Compound; Symmetry; System; Functional; Remark; Result
CsSnIBr2; P4/mmm; -; PET-OMat-S (machine-learned potential); doubtful: the cell and its end members may not have kept one structure; energy of mixing from CsSnI3 and CsSnBr3 in the Pm-3m structure 4.536 meV/atom
trirutile Fe2TeO6; -; neutral vacant oxygen site (Va_{O}) (site 1 of 2), supercell size: 36 atoms, reference: pure elements; DFT (r2SCAN); "not the ground state; doubtful: it includes the strain energy of another functional's geometry"; formation energy 0.57 eV